PbCl2-type CaF2; GGA-PBEsol; ΔE_f -3.91 eV per atom [experiment: CaF2 (fluorite, Fm-3m): formation enthalpy -4.2425 eV/atom (298.15 K)]
WTeSe (Pm); LDA (remark: doubtful: it includes the strain energy of another functional's geometry); ΔE_f -0.31 eV per atom
ordered CdSe0.1S0.1Te0.8 (Pm); GGA-PBE (remark: doubtful: it includes the strain energy of another functional's geometry); ΔE_f -0.56 eV per atom
ordered Ta0.5Nb0.5P (Pmm2); MACE-MPA-0 (machine-learned potential); ΔE_f -0.92 eV per atom
In3Ag2 (P-3m1); GGA-PBE; ΔE_f 0.01 eV per atom
Sn2CuAu (P-3m1); AM05 (remark: doubtful: it includes the strain energy of another functional's geometry); ΔE_f -0.15 eV per atom
ordered LiAl0.75Ga0.25C (P-43m); LDA; ΔE_f -0.14 eV per atom
RuHfSr2O6 (I4/m); MACE-MPA-0 (machine-learned potential); ΔE_f -2.73 eV per atom
ordered In0.5Ga0.5Se0.5S0.5 (P3m1); PET-OMat-S+D3(BJ) (machine-learned potential); ΔE_f -0.56 eV per atom
InGaNAs (R3m); r²SCAN; ΔE_f -0.21 eV per atom
AlHf3N (Cmcm); r²SCAN; ΔE_f -1.09 eV per atom
ordered In0.75Ga0.25As0.5Sb0.5 (Fmm2); GGA-PBE; ΔE_f -0.17 eV per atom
ordered Ga0.25Al0.75P0.25Sb0.5As0.25 (Pm); GGA-PBE; ΔE_f -0.29 eV per atom
ordered Sb2Se1.5Te1.5 (Pm), sheet, 1-layer-thick film; r2SCAN+D3(BJ); ΔE_f -0.12 eV per atom
ordered In0.125Ga0.125Al0.75As (Imm2); GGA-PBE (remark: doubtful: it includes the strain energy of another functional's geometry); ΔE_f -0.42 eV per atom
ordered W0.5Mo0.5O3 (P4cc); LDA; ΔE_f -2.39 eV per atom
Pt2GeSi (P21/m); GGA-PBE; ΔE_f -0.56 eV per atom
FeSi-type ZrSb; PET-MAD-S 1.6 (machine-learned potential); ΔE_f -0.82 eV per atom
coesite (SiO2) (C2/c); r²SCAN; ΔE_f -3.04 eV per atom [experiment: formation enthalpy -907.6 kJ/mol (coesite, 298 K, assessed for consistency with phase equilibria)]
ordered ZnS0.5Te0.5 (R3m); GGA-PBE (remark: doubtful: it includes the strain energy of another functional's geometry); ΔE_f -0.57 eV per atom
WSSe (P-3m1), sheet, 1-layer-thick film; PET-OMat-S+D3(BJ) (machine-learned potential); ΔE_f -0.65 eV per atom
NbVO5 (P2/m); GGA-PBEsol (remark: doubtful: it relaxed to a cell whose proportions differ from the given one's by over 8%); ΔE_f -2.48 eV per atom
Sn2ZrGeSi2N8 (Pm); MACE-MPA-0+D3(BJ) (machine-learned potential); ΔE_f -0.56 eV per atom
ordered Ge0.5Si4.5C (P3m1); PET-OMAD-S (machine-learned potential); ΔE_f 0.31 eV per atom